DFT results

compound & space group & method & highest Gamma-point phonon wavenumber of the calculated cell [1/cm] & excess enthalpy over a mechanical mixture of P-6m2 ZrTe and P-6m2 ZrSe [meV per atom] \\
\hline
rhombohedral Zr$_{3}$TeSe$_{2}$ & R32 & r2SCAN & 241.8 & 48.28 \\